Al4InGaN6 [#8] was studied in PET-MAD-S 1.6 (machine-learned potential), where its atomic volume equals 11 Å3/atom.
Within LAK, a free-standing 2D crystal of W2MoS4Se2 is found to have an EA of 4.0 eV.
A neutral hafnium monovacancy (V_Hf) (site 2 of 2) in Hf3ZrO8 [#111] (24-atom supercell, referenced to the pure elements) was studied in DFT-PBE (remark: doubtful: it includes the strain energy of another functional's geometry), where its E_form equals 16.3 eV.
Within DFT-PBEsol, a (10-10)-oriented CsRbCl2 surface [#164] (12.0 Å thick film) is found to have an E_surf of 0.2 J/m2.
A vanadium substitutional on zirconium in BaSrZrTiO6 [#84] (sublattice concentration 1/4) was studied in DFT-PBEsol, where its unit cell dimension a equals 5.674 Å, its lattice constant c equals 8.036 Å, its average bond length at the dopant site (6 nearest neighbors) equals 1.959 Å and its atomic volume change ΔΩ/Ω0 equals -1.707 %.
As measured, AlN (P63mc) has an electron affinity of 1.9 eV. Within PBE+D3, a (110)-oriented zinc-blende aluminum nitride surface (4.6 Å thick film) is found to have an EA of 3.6 eV.
A neutral molybdenum monovacancy (V_Mo) (site 1 of 3) in WMo3Se2Te6 [#156] (36-atom supercell, referenced to the pure elements) was studied in DFT-PBE (remark: doubtful: it includes the strain energy of another functional's geometry), where its E_form equals 3.5 eV.
Within DFT-PBE, a (0001)-oriented hexagonal lanthanum chloride surface (6.6 Å thick film) is found to have an avg. NN distance rNN of 2.804 Å, a height difference between the highest and lowest nuclei in the film of 4.707 Å and a shortest nearest-neighbor distance of 2.745 Å.
In the lab, CaZnF4 (I41/a) shows a = 5.323, c = 11.012 Å (scheelite type). scheelite-type CaZnF4 was studied in DFT-PBE, where its unit cell dimension a equals 5.339 Å and its lattice constant c equals 11.21 Å.
Within DFT-PBEsol, a magnesium substitutional on indium (Mg_In) (next to 1 Au, 5 In, 3 Ni and 2 Pd) in Pd2Ni2AuIn5 [#6] (doped with 20% magnesium) is found to have a unit cell dimension a of 5.339 Å, a lattice constant b of 4.372 Å, a lattice constant c of 7.704 Å, an average bond length at the dopant site (11 nearest neighbors) of 2.886 Å and an atomic volume change ΔΩ/Ω0 of -1.241 %.
a (110)-oriented Heusler MnCo2Si surface (5.9 Å thick film) was studied in DFT-PBEsol, where its avg. NN distance rNN equals 2.358 Å, its height difference between the highest and lowest nuclei in the film equals 4.147 Å and its shortest nearest-neighbor distance equals 2.288 Å.
Within DFT-PBEsol, a (110) film of LiCl (about 7 Å thick, with Ag for the outermost Li) is found to have a theoretical energy band gap of 2.0 eV.